compound  symmetry  case  functional  remark  isotropic hyperfine coupling A_iso of the ⁷³Ge nucleus [MHz]  ⁷³Ge dipolar hyperfine constant T (A∥ = a_iso + 2T) [MHz]
zinc-blende GeSi  -  P–vacancy complex (PSi–VSi), an ordered alloy, charge 0, spin 1/2, about C1 symmetry, nucleus: Ge with 1 P at 2.44 Å and 2 Si at 2.48 to 2.49 Å, 3.48 Å from the atom with the most spin  DD-PBE0 on HSE06 geometries  the ground state is unsure; rough, as it's sensitive to the k-mesh; the isotropic part lacks core polarization  -43.2  -0.78
diamond-cubic Ge  Fd-3m  interstitial Ge, at the measured lattice, charge +1, spin 1/2, about Cs symmetry, nucleus: Ge with 5 Ge at 2.41 to 2.82 Å, 5.13 Å from the atom with the most spin  PBEsol on HSE06 geometries  this charge is never the stable one; the isotropic part lacks core polarization  -14.9  -1.84